First-principles data

GeSi4C5 (space group #156) by PBE+D3 -> orientationally averaged effective hole mass (harmonic average) 0.574 m₀
MgHfSc2 (space group #25), under an applied pressure of 8 GPa by rSCAN -> DOS near EF (about ±0.2 eV) 1.177 states/eV per atom
Zn5S3Se2 (space group #8), +3% axial strain in the [001] direction by r²SCAN -> maximum first-shell S–neighbour separation r_max 2.382 Å, mean strain normal to the load axis -0.675 %
SbGaSeTe2 (space group #160) by r²SCAN+rVV10 -> DOS near EF (about ±0.2 eV) 0.137 states/eV per atom
BaY2MnO5 (space group #71), uniaxially strained by +1.6% along [100], zero transverse strain by PET-OMat-S (machine-learned potential) -> E(ε) − E(0) 2.474 meV per atom, uniaxial stress (tension positive) 3.285 GPa
Li4AgInSn2 (space group #166), -1.5% axial strain in the [11-20] direction by PET-OMat-S (machine-learned potential) -> E(ε) − E(0) 0.179 meV per atom, uniaxial stress (tension positive) -0.075 GPa
SrGa2Se4 (strontium selenogallate) (space group #66) by rSCAN (remark: doubtful) -> orientationally averaged effective hole mass (harmonic average) 0.691 m₀
GeBi2In2S7 (space group #164) by LDA -> frequency of the lowest Γ-point optical mode (negative values denote imaginary frequencies) -110.1 cm^-1
Sn5Cu3O8 (space group #99), -2.25% biaxial strain in (001), no Poisson relaxation by rev-vdW-DF2 -> DOS near EF (about ±0.4 eV) 0.248 states/eV per atom, E(ε) − E(0) 12.57 meV per atom, average in-plane stress (σxx + σyy)/2 (tensile > 0) -5.321 GPa
ZrWSn2S4 (space group P-6m2) by LDA (remark: doubtful: it includes the strain energy of another functional's geometry) -> E_form -0.91 eV atom⁻¹
ScInN2 (space group #166), uniaxially strained by -4.5% along [0001], zero transverse strain by r²SCAN -> E(ε) − E(0) 29.86 meV per atom, uniaxial stress (tension positive) -18.05 GPa
PdNiSi2 (space group #31) by SevenNet-0 (machine-learned potential) (remark: doubtful: it relaxed to a cell whose proportions differ from the given one's by over 8%) -> isotropic shear modulus μ (Hill approximation) 39.46 GPa, modulus of elasticity (Hill average) 108.8 GPa, Poisson's ratio (Hill) 0.379, polycrystalline longitudinal sound velocity 5.464 km/s, transverse wave speed cT in a polycrystalline solid 2.412 km/s, Debye temperature derived from elastic moduli 340.0 K